| formula | space group | case | method | result |
|---|---|---|---|---|
| Si | R-3m | Ge substituting for Si, under +1% of biaxial strain in the (111) plane, 1 in 32 | PBEsol | unit-cell edge length a 3.879 angstrom; lattice constant c 9.392 angstrom; mean distance between the dopant and its 4 nearest neighbours 2.401 angstrom; relative variation of the volume per atom 0.166 % |
| GaAlAsBi | R3m, no. 160 | - | r2SCAN | density of states within about 0.4 eV of the Fermi energy 0.057 states/eV per atom |